{"compound": "Ti3Co2In3", "space_group": "P-62m", "method": "r2SCAN meta-GGA", "net spin moment [Bohr magnetons per atom]": 0.00}
{"compound": "As2Te", "space_group": "P-3m1", "method": "r2SCAN+D4", "net spin moment [Bohr magnetons per atom]": 0.00}
{"compound": "Na2CeMnO4", "space_group": "P2/m", "method": "r2SCAN+U", "net spin moment [Bohr magnetons per atom]": 0.00}
{"compound": "PtSb15Si16Te48", "space_group": "P1", "method": "r2SCAN+rVV10", "net spin moment [Bohr magnetons per atom]": 0.00}
{"compound": "Mn12Ge5", "space_group": "R32", "method": "r2SCAN meta-GGA", "remark": "the magnetic order is undecided", "net spin moment [Bohr magnetons per atom]": 0.44}
{"compound": "ThNi5", "space_group": "P6/mmm", "method": "r2SCAN meta-GGA", "net spin moment [Bohr magnetons per atom]": 0.23}
{"compound": "Al2BCaRu2", "space_group": "P4/mmm", "method": "DFT (PBEsol)", "net spin moment [Bohr magnetons per atom]": 0.00}
{"compound": "LiO6SbTe", "space_group": "R3", "method": "r2SCAN meta-GGA", "net spin moment [Bohr magnetons per atom]": 0.00}
{"compound": "Sc2CoZn", "space_group": "Fm-3m", "method": "r2SCAN meta-GGA", "net spin moment [Bohr magnetons per atom]": 0.14}
{"compound": "Ta2Be", "space_group": "I4/mcm", "method": "r2SCAN meta-GGA", "net spin moment [Bohr magnetons per atom]": 0.00}
{"compound": "Cu16Gd15LuO48", "space_group": "R3", "method": "HSE06 hybrid DFT", "remark": "the magnetic order is undecided", "net spin moment [Bohr magnetons per atom]": 0.09}
{"compound": "CdCu6GeS8", "space_group": "F-43m", "method": "HSE06 hybrid DFT", "net spin moment [Bohr magnetons per atom]": 0.00}
{"compound": "CaV3O8", "space_group": "P21/m", "method": "r2SCAN+U", "net spin moment [Bohr magnetons per atom]": 0.00}
{"compound": "Hf4FeBi2", "space_group": "I4/mcm", "method": "r2SCAN meta-GGA", "net spin moment [Bohr magnetons per atom]": 0.20}
{"compound": "Al5Pd3Pr2", "space_group": "Ibam", "method": "r2SCAN meta-GGA", "remark": "4f moments left out", "net spin moment [Bohr magnetons per atom]": 0.00}
{"compound": "rock-salt HNa", "method": "r2SCAN meta-GGA", "net spin moment [Bohr magnetons per atom]": 0.00}
{"compound": "As3Ni2Zr2", "space_group": "C2/m", "method": "r2SCAN meta-GGA", "net spin moment [Bohr magnetons per atom]": 0.00}
{"compound": "CaCu4Zn8", "space_group": "I4/mmm", "method": "r2SCAN+rVV10", "net spin moment [Bohr magnetons per atom]": 0.00}
{"compound": "GeZr", "space_group": "P213", "method": "r2SCAN meta-GGA", "net spin moment [Bohr magnetons per atom]": 0.00}
{"compound": "Mo2Ni3Si", "space_group": "P63/mmc", "method": "r2SCAN meta-GGA", "remark": "the magnetic order is undecided", "net spin moment [Bohr magnetons per atom]": 0.25}
{"compound": "Hf2N3Ti2", "space_group": "C2/m", "method": "DFT (PBEsol)", "net spin moment [Bohr magnetons per atom]": 0.00}
{"compound": "BaIr", "space_group": "R-3m", "method": "r2SCAN+rVV10", "net spin moment [Bohr magnetons per atom]": 0.43}
{"compound": "La2Au12Ga7", "space_group": "P-3", "method": "r2SCAN meta-GGA", "net spin moment [Bohr magnetons per atom]": 0.00}
{"compound": "GeScV", "space_group": "I4/mmm", "method": "r2SCAN meta-GGA", "net spin moment [Bohr magnetons per atom]": 0.00}